Computed values

[r2SCAN with HSE06 band edges] hexagonal diamond silicon, interstitial H (H_i), optimal growth conditions for forming the defect: charge-state +1 formation energy (E_F at the VB maximum) = 1.78 eV, charge-state 0 formation energy (E_F at the VB maximum) = 2.70 eV, charge-state -1 formation energy (E_F at the VB maximum) = 2.80 eV
[r2SCAN+rVV10 with HSE06 band edges] magnesium telluromolybdate (MgMoTeO6) (P21212, no. 18), Mg on the Te site (Mg_Te), optimal growth conditions for forming the defect (remark: further charges may be stable): charge-state 0 formation energy (E_F at the VB maximum) = 4.19 eV, charge-state -1 formation energy (E_F at the VB maximum) = 5.37 eV, charge-state -2 formation energy (E_F at the VB maximum) = 7.38 eV
[r2SCAN+rVV10 with HSE06 band edges] stibnite antimony trisulfide, S-site vacancy (V_S), Wyckoff position 4c at (0.2, 0.25, 0.31), growth conditions giving the defect its lowest formation energy (remark: further charges may be stable): charge-state +2 formation energy (E_F at the VB maximum) = -1.12 eV, charge-state 0 formation energy (E_F at the VB maximum) = 1.19 eV
[r2SCAN with HSE06 band edges] beta-silicon nitride (P63/m, no. 176), Si-site In (In_Si), optimal growth conditions for forming the defect (remark: further charges may be stable): charge-state 0 formation energy (E_F at the VB maximum) = 4.28 eV, charge-state -1 formation energy (E_F at the VB maximum) = 5.33 eV
[r2SCAN with HSE06 band edges] Ru3Al2Si3 (P-1, no. 2), Ru on the Al site (Ru_Al), 2i site at (0.05, 0.64, 0.27), under the growth conditions most favorable for the defect: charge-state +1 formation energy (E_F at the VB maximum) = 3.12 eV, charge-state 0 formation energy (E_F at the VB maximum) = 2.59 eV, charge-state -1 formation energy (E_F at the VB maximum) = 2.74 eV, charge-state -2 formation energy (E_F at the VB maximum) = 2.91 eV, charge-state -3 formation energy (E_F at the VB maximum) = 3.44 eV
[r2SCAN with HSE06 band edges] MgBeSe2 (I-42d, no. 122), Se-site Br (Br_Se), optimal growth conditions for forming the defect (remark: further charges may be stable): charge-state +1 formation energy (E_F at the VB maximum) = -1.17 eV, charge-state -1 formation energy (E_F at the VB maximum) = 5.76 eV
[r2SCAN with HSE06 band edges] Y(CN2)F (P21/m, no. 11), N-site Si (Si_N), Wyckoff position 2e at (0.56, 0.25, 0.78), chemical potentials fixed by the host's decomposition products (remark: further charges may be stable): charge-state +3 formation energy (E_F at the VB maximum) = 2.32 eV, charge-state +2 formation energy (E_F at the VB maximum) = 3.71 eV, charge-state +1 formation energy (E_F at the VB maximum) = 5.60 eV, charge-state 0 formation energy (E_F at the VB maximum) = 7.32 eV, charge-state -1 formation energy (E_F at the VB maximum) = 10.12 eV
[r2SCAN with HSE06 band edges] InGaO3 (R-3, no. 148), In-site vacancy (V_In), optimal growth conditions for forming the defect (remark: further charges may be stable): charge-state +2 formation energy (E_F at the VB maximum) = 2.12 eV, charge-state +1 formation energy (E_F at the VB maximum) = 3.38 eV, charge-state -1 formation energy (E_F at the VB maximum) = 6.89 eV, charge-state -2 formation energy (E_F at the VB maximum) = 8.48 eV, charge-state -3 formation energy (E_F at the VB maximum) = 10.75 eV
[r2SCAN with HSE06 band edges] tetragonal rutile tin dioxide, Sn-site Ga (Ga_Sn), optimal growth conditions for forming the defect (remark: further charges may be stable): charge-state +1 formation energy (E_F at the VB maximum) = 2.13 eV, charge-state 0 formation energy (E_F at the VB maximum) = 2.10 eV, charge-state -1 formation energy (E_F at the VB maximum) = 3.05 eV
[r2SCAN with HSE06 band edges] BaCuSeF (P4/nmm, no. 129), Cu on the Ba site (Cu_Ba), optimal growth conditions for forming the defect: charge-state 0 formation energy (E_F at the VB maximum) = 2.74 eV, charge-state -1 formation energy (E_F at the VB maximum) = 2.84 eV, charge-state -2 formation energy (E_F at the VB maximum) = 4.37 eV, charge-state -3 formation energy (E_F at the VB maximum) = 6.00 eV
[r2SCAN+rVV10 with HSE06 band edges] LaSbS2Br2 (P21/c, no. 14), interstitial H (H_i), optimal growth conditions for forming the defect: charge-state +1 formation energy (E_F at the VB maximum) = -0.22 eV, charge-state 0 formation energy (E_F at the VB maximum) = 1.84 eV, charge-state -1 formation energy (E_F at the VB maximum) = 3.25 eV
[r2SCAN+rVV10 with HSE06 band edges] Cd2ZnTe3 (Cc), Sm on Cd's site, site 4a at 0 0.08 0, in the growth that favours it most: charge-state +1 formation energy (E_F at the VB maximum) = 0.42 eV, charge-state 0 formation energy (E_F at the VB maximum) = 2.17 eV, charge-state -1 formation energy (E_F at the VB maximum) = 4.24 eV
[r2SCAN with HSE06 band edges] BaSrAg2Te2F2 (P4mm), interstitial H, in the growth that favours it most: charge-state +1 formation energy (E_F at the VB maximum) = 1.19 eV, charge-state -1 formation energy (E_F at the VB maximum) = 3.47 eV
[r2SCAN+rVV10 with HSE06 band edges] AsP5 (Cm, no. 8), P-site Si (Si_P), 2a site at x = 0.6, y = 0, z = 0.7, growth conditions giving the lowest defect formation energy: charge-state 0 formation energy (E_F at the VB maximum) = 1.17 eV, charge-state -1 formation energy (E_F at the VB maximum) = 1.23 eV
[r2SCAN with HSE06 band edges] HgCdO2 (C2/m), Hg on Cd's site, in equilibrium with the phases into which the crystal would decompose (remark: The perfect crystal gains by a distortion that a defect or a carrier set off in another calculation, so it is probably unstable at 0 K, and these numbers are for the undistorted form): charge-state +1 formation energy (E_F at the VB maximum) = 0.31 eV, charge-state 0 formation energy (E_F at the VB maximum) = 0.63 eV
[r2SCAN with HSE06 band edges] cubic perovskite barium zirconate, Zr on the Ba site (Zr_Ba), optimal growth conditions for forming the defect (remark: further charges may be stable): charge-state +2 formation energy (E_F at the VB maximum) = -5.38 eV